Simulation summary

* pristine (100) surface of TiN, tetrakis(dimethylamido)zirconium adsorbed on a full inhibitor layer of aniline (bound by aniline → C6H6N* + ½ H2; 4.5 per nm²), 1.78 nm² cell: r2SCAN+rVV10 (remark: its electronic state is in doubt) nearest-neighbor distance from the molecule's Zr to inhibitor H 3.18 Å, Zr height of the precursor above the pristine layer's top heavy atom 3.8 Å, Q_Bader(adsorbate) 0.01 e